{"formula": "monoclinic C₁₂H₁₅NO₂", "sg": "P2₁", "xc": "r²SCAN+rVV10", "average Bader charge of C [e]": 0.26, "average Bader charge of H [e]": 0.04, "average Bader charge of O [e]": -1.23, "average Bader charge of N [e]": -1.28}
{"formula": "triclinic C₆H₁₄MgN₈O₁₄", "sg": "P1̄", "xc": "HSE06 hybrid DFT", "calculated energy gap [eV]": 3.38}
{"formula": "BaPbOsO6", "sg": "P312", "xc": "r²SCAN shifted to the HSE06 gap", "real part of the refractive index at 589 nm with the electric field perpendicular to c": 0.16, "c-axis refractive index at 589 nm": 2.55}
{"formula": "LaPdPtIn", "sg": "P-3m1", "xc": "r2SCAN meta-GGA", "bare Drude plasma energy [eV]": 4.49, "smallest eigenvalue of the unscreened plasma frequency tensor [eV]": 3.19, "energy of the lowest plasmon mode [eV]": 11.78, "−ε′/ε″ (633 nm)": 0.37, "α_s (opaque sample) [%]": 40, "visible transmittance T_vis at a film thickness of 10 nm [%]": 43}
{"formula": "monoclinic K₂Na₂Gd₄Nb₂O₁₃", "sg": "C2/c", "xc": "r2SCAN meta-GGA", "mean atoms-in-molecules (AIM) basin volume for K [Å³]": 19.1, "mean atoms-in-molecules (AIM) basin volume for Na [Å³]": 8.0, "mean atoms-in-molecules (AIM) basin volume for Gd [Å³]": 14.8, "mean atoms-in-molecules (AIM) basin volume for Nb [Å³]": 10.2, "mean atoms-in-molecules (AIM) basin volume for O [Å³]": 15.7}
{"formula": "Mg8Ga2Sn", "sg": "C2/m", "xc": "r2SCAN meta-GGA", "maximum ρλ over the transport axes [×10⁻¹⁶ Ω m²]": 18.3}
{"formula": "FeCoIr4", "sg": "Cmc21", "xc": "r2SCAN meta-GGA", "magnetic moment per atom [μB per atom]": 0.00}
{"formula": "trigonal KNa₂RhH₆", "sg": "P3̄m1", "xc": "r2SCAN meta-GGA", "calculated energy gap [eV]": 3.11}
{"formula": "rhombohedral Ra₂AcSbO₆", "sg": "R3̄", "xc": "r2SCAN meta-GGA", "energy above the convex hull [meV/atom]": 0.0, "cohesion energy [eV per atom]": 5.37, "mass density [g/cm^3]": 8.60, "spin-orbit-corrected formation energy per atom [eV per atom]": -2.756}
{"formula": "AgBC4N4", "sg": "P-43m", "xc": "r2SCAN meta-GGA", "formation energy per atom [eV per atom]": 0.30}
{"formula": "monoclinic Sr₂RuGa₂", "sg": "C2/m", "xc": "r2SCAN meta-GGA", "remark": "metallic, and in good metals electrons carry most of the heat", "bulk-to-shear modulus ratio": 1.87, "longitudinal wave velocity [km s⁻¹]": 3.52, "transverse sound velocity [km s⁻¹]": 1.97, "v_m [km s⁻¹]": 2.19, "θ_D [K]": 221, "lower limit of lattice thermal conductivity [W m⁻¹ K⁻¹]": 0.47}
{"formula": "hexagonal YZnAl", "sg": "P6₃/mmc", "xc": "r2SCAN meta-GGA", "color coordinate L*": 71, "a*": 8, "b* value": 8, "metric chroma C*_ab": 11}